Calculated properties

Crystal  System  Theory  Remark  Result
reaction SiH2SiH2* → 2 SiH2* on Si-terminated ZrSi2(021) (axes c < a < b)  -  RPBE//rev-vdW-DF2  not checked against measurements  reaction energy with each species adsorbed separately 0.29 eV
a-ZnSnO$_3$  reaction Zn-O + H2 → Zn-H + H-O of one molecule with one Zn-O bond, attack at Zn 4-fold coordinated by O, leaving O 3-fold coordinated by Zn at 97° and 101° to the reacting bond, one 1.88 Å bond chosen for low product energy  r²SCAN+rVV10  this method missed its lab check on reaction energies; a learned potential made the glass; other bonds change too; the search is unsure in glasses with a metal; reducing the cations instead may be far more favourable; the molecule falls apart with no barrier  energy of the product minus that of the free molecule plus the empty glass 0.21 eV
a-SiCN:H (21 at.% H, Si$_{46}$N$_{32}$C$_{26}$H$_{28}$)  reaction Si-N + H2 → Si-H + H-N of one molecule with one Si-N bond, one representative bond, length 1.81 Å, reacting Si center with 3 N and 1 C neighbors, departing N with 3 Si at 113° and 121° relative to the bond  r²SCAN+rVV10  this method missed its lab check on reaction energies; the glass is a bond-switching model; other bonds change too; this glass's gap and easiest reactions may be those of defects  energy of the product minus that of the free molecule plus the empty glass 1.04 eV
bare (110) surface of GaP  etch step *GaF2 + F2(g) → *GaF2-F + F (on 1 P), where F is shared with Ga (F2 splitting its F-F bond; once the site has reacted with 2 F2), 1.25 nm² surface cell  rev-vdW-DF2//r²SCAN+rVV10  not checked against measurements; a surface atom is also pulled from its site  E$_{rxn}$ (product minus isolated reactants) -5.88 eV
reaction NO* → N* + O* on Al/Cu-terminated η2-CuAl(001) (axes b < c < a)  -  optB88-vdW//rev-vdW-DF2  not checked against measurements  reaction energy with each species adsorbed separately -2.60 eV
the reaction SiH3OC(CF3)(CHC(CF3)(O))* → SiH2OC(CF3)(CHC(CF3)(O))* + H* on Rh(100)  -  RPBE//rev-vdW-DF2  not checked against measurements  reaction energy with each species adsorbed separately -1.05 eV
HCOOH* dissociation into HCO* and OH* on Mo(321) with 2.7 preadsorbed CH$_2$CHCH$_2$ per nm²  surface cell area 1.11 nm²  optB88-vdW//rev-vdW-DF2  not checked against measurements  reaction energy with each species adsorbed separately -1.47 eV
Ge(100)-(2×1), with one H on each dimer atom  etch step (*Ge)GeF3 + HF(g) + NH3(g) → *GeH + GeF4(g) + NH3(g) (HF breaking the last Ge-Ge back bond, with NH3 as the proton's relay; once the site has reacted with 2 HF), 1.28 nm² cell  RPBE//r²SCAN+rVV10  not checked against measurements; may include the relief of strain in an etched pit  overall reaction energy (isolated reactants to isolated products) -0.04 eV; ΔE (separated reactants → adsorbed products) 0.28 eV; combined desorption energy of the two volatile products -0.32 eV
the reaction SiH2I2* → SiHI2* + H* on Ni/Si-terminated NiSi(111) precovered with 1.9 Me-amd per nm²  1.54 nm² cell, Me-amd: N,N'-dimethylacetamidinate  r²SCAN+rVV10//rev-vdW-DF2  not checked against measurements; a pose with a barely broken bond is lower; an adsorbed state may be short-lived; it may split as it lands; the layer rearranges into a higher form than its reference, and a lower one may exist; the search may have missed a lower arrangement of the layer  reaction energy with each species adsorbed separately -1.38 eV
reaction AlH(Me-amd)* → Al(Me-amd)* + H* on Al-terminated Ni2Al3(10-11)  Me-amd: N,N'-dimethylacetamidinate  optB88-vdW//rev-vdW-DF2  this method puts whole depositions too far uphill  reaction energy with each species adsorbed separately 0.20 eV
reaction H2* → 2 H* on Al-terminated γ-TiAl(110) precovered with 4.4 N(CH3)2 per nm²  surface cell area 1.37 nm²  r²SCAN+rVV10//rev-vdW-DF2  not checked against measurements; the slab's lower magnetic state isn't used  reaction energy with each species adsorbed separately -1.72 eV
hydroxylated wurtzite ZnO(10-10), with 3.0 terminal OH, 3.0 bridging OH and 3.0 H2O per nm²  reaction O-H* + BCl3 → O-BCl2* + HCl (first ligand exchange), 1.34 nm² cell  RPBE//r²SCAN+rVV10  not checked against measurements  ΔE$_{rxn}$ from the separated reactants to the separated products, at the most favourable site found -0.11 eV
otherwise clean Si$_{0.5}$Ge$_{0.5}$(001)-(2×1) strained to the Si lattice constant (−2.0%)  reaction BCl* → B* + Cl* (decomposition of an adsorbed fragment; the group's Cl moves to a surface Ge atom that is bonded to its site) bridging neighbouring atoms of two dimers in one row (Si and Si), 2.36 nm² surface cell  rev-vdW-DF2//r²SCAN+rVV10  not checked against measurements; one random arrangement of the alloy; the reference surface relaxed to a lower form  reaction energy for forming the product at the most favourable site found 0.48 eV
β-Si3N4(0001) with 6.0 NH2 and 6.0 NH per nm²  reaction N-Zr(NEtMe)3* + NH3 + NH3 → N-Zr(NH2)(NEtMe)2* + HNEtMe + NH3 (co-reactant's ligand exchange; following N-H* + Zr(NEtMe)4 → N-Zr(NEtMe)3* + HNEtMe; the grafted Zr is bonded to one NH and one NH2 of the surface), 1.50 nm² cell  HSE06-D3(BJ)//r²SCAN+rVV10  not checked against measurements  overall reaction energy ΔE (isolated reactants → isolated products) 0.07 eV; energy of the separated products relative to the separated reactants for the best site identified -0.17 eV; energy of the adsorbed products relative to the separated reactants, prior to desorption -0.30 eV; combined desorption energy of both gaseous products 0.37 eV
glassy SiO_x at x = 1.5 (Si$_{44}$O$_{66}$ structural model)  reaction Si-O + H2 → Si-H + H-O of one molecule with one Si-O bond, lowest of all such bonds tested  rev-vdW-DF2 on r²SCAN+rVV10 geometries  the same calculation in r2SCAN+rVV10 missed its lab check on reaction energies; the glass is a bond-switching model  energy of the product minus that of the free molecule plus the empty glass 0.62 eV
a-LaAlO$_3$  reaction La-O + H2 → La-H + H-O of one molecule with one La-O bond, one reaction site selected for a low transition state, bond length 2.79 Å, 6 O on the attacked La, 4 La on the leaving O, angles to that bond at O of 87°, 127° and 130°  rev-vdW-DF2 on r²SCAN+rVV10 geometries  the same calculation in r2SCAN+rVV10 missed its lab check on reaction energies; a learned potential made the glass; other bonds change too; the search is unsure in glasses with a metal; the attacked bond doesn't fully break  energy of the product minus that of the free molecule plus the empty glass 0.13 eV
Al(N(CH$_3$)$_2$)Cl* → AlCl* + N(CH$_3$)$_2$* on the Al-terminated NiAl(100) surface  -  optB88-vdW//rev-vdW-DF2  this method puts whole depositions too far uphill  reaction energy with each species adsorbed separately -0.14 eV
dissociation of adsorbed SiClCH2CHCH2 into adsorbed SiCH2CHCH2 and Cl on the Co/Si-terminated CoSi2(110) surface  -  optB88-vdW//rev-vdW-DF2  not checked against measurements; the surface itself rearranges  reaction energy with each species adsorbed separately 0.50 eV
Cl transfer from adsorbed SiCl$_2$F to the Mo/Si-terminated tetragonal MoSi$_2$(110) surface to give SiClF* and Cl*  -  r²SCAN+rVV10//rev-vdW-DF2  not checked against measurements  reaction energy with each species adsorbed separately -0.25 eV
surface reaction CH$_2$CCH(CH$_2$)O* + O* ⟶ CH$_2$CH(O)CCH* + OH* on the Ir(100) slab  -  RPBE//rev-vdW-DF2  not checked against measurements  reaction energy with each species adsorbed separately -0.25 eV
the reaction MoO2Br2* → MoOBr2* + O* on Si-terminated Mo5Si3(110)  -  r²SCAN+rVV10//rev-vdW-DF2  this method puts whole depositions too far uphill  reaction energy with each species adsorbed separately -1.10 eV
surface reaction Al(N(CH3)2)3(ads) + RuF5(ads) → Al(N(CH3)2)3F(ads) + RuF4(ads) on Al/Ru-terminated RuAl(110)  -  optB88-vdW//rev-vdW-DF2  this method puts whole depositions too far uphill  reaction energy with each species adsorbed separately -1.49 eV
amorphous BN with sp² bonding  reaction B-N + HBr → B-Br + H-N of one molecule with one B-N bond, lowest of all such bonds tested  r²SCAN+rVV10  this method missed its lab check on reaction energies; the glass is a bond-switching model  energy of the product minus that of the free molecule plus the empty glass -2.03 eV
FSG (SiOF) with 7 at.% F (modeled as Si$_{36}$F$_8$O$_{68}$)  reaction Si-O + H2S → Si-SH + H-O of one molecule with one Si-O bond, averaged over 3 representative bonds  PBE0-D3(BJ) on r²SCAN+rVV10 geometries  the same calculation in r2SCAN+rVV10 missed its lab check on reaction energies; the glass is a bond-switching model; at some sites the attacked bond doesn't fully break  energy of the product minus that of the free molecule plus the empty glass 1.21 eV
the reaction C2H2* → CHC* + H* on Si/Ti-terminated C54-TiSi2(131) (axes a < b < c)  -  rev-vdW-DF2  not checked against measurements  reaction energy with each species adsorbed separately 0.58 eV
dissociation of adsorbed CH3NNH into adsorbed CH3NN and H on Pt(111)  -  optB88-vdW//rev-vdW-DF2  not checked against measurements  reaction energy with each species adsorbed separately -0.26 eV
otherwise H-saturated Ge(001)(2×1)  reaction H* + Br* → HBr(g) (recombinative desorption) at neighbouring atoms of two dimers in one row (Ge-H and Sn-Br), 2.56 nm² surface cell  HSE06-D3(BJ)//r²SCAN+rVV10 with a ωB97M-V cluster correction  not checked against measurements  overall reaction energy, products separated 2.47 eV
a-Al$_3$O$_3$N  reaction Al-O + H2 → Al-H + H-O of one molecule with one Al-O bond, one representative bond, length 1.79 Å, reacting Al center with 2 O and 2 N neighbors, departing O with 3 Al at 119° and 139° relative to the bond  r²SCAN on r²SCAN+rVV10 geometries  the same calculation in r2SCAN+rVV10 missed its lab check on reaction energies; a learned potential made the glass; other bonds change too; the search is unsure in glasses with a metal; the attacked bond doesn't fully break  energy of the product minus that of the free molecule plus the empty glass 2.35 eV
the reaction Cu(CH3C(O)CHC(CH2)O)(acac)* → Cu(acac)* + CH3C(O)CHC(CH2)O* on Al/Cu-terminated θ-CuAl2(101)  acac: acetylacetonate  r²SCAN+rVV10//rev-vdW-DF2  this method puts whole depositions too far uphill  reaction energy with each species adsorbed separately -0.52 eV
fluorinated β-Ga$_2$O$_3$ (010) surface with an F coverage of 11.6 nm⁻²  ligand transfer F* + CCl4 → Cl* + CFCl3, which hands Cl to a top Ga atom (originally bonded to 3 F and 2 O), 1.37 nm² surface cell  HSE06-D3(BJ)//r²SCAN+rVV10  not checked against measurements; the ligand ends on another atom; the surface is metastable, as it has a lower form  E(separated products) − E(most strongly bound state found) 0.54 eV
bare TiN(100)  reaction SiH3(NiPr2) → SiH3* + NiPr2* (dissociative adsorption), 1.16 nm² cell  r²SCAN+rVV10  not checked against measurements  reaction energy at the most stable site found, from separated reactants to product -1.30 eV
the reaction Hf(NH3)F4* → Hf(NH2)F4* + H* on Hf/N-terminated HfN(100)  -  RPBE//rev-vdW-DF2  this method puts whole depositions too far uphill  reaction energy with each species adsorbed separately -1.42 eV